DFT results

Task: estimate the rigid-ion Morse (force field) result for MgO5TiZr (C2/m, No. 12).
Answer: lowest optical phonon at the zone centre (negative if imaginary) 91.22 cm⁻¹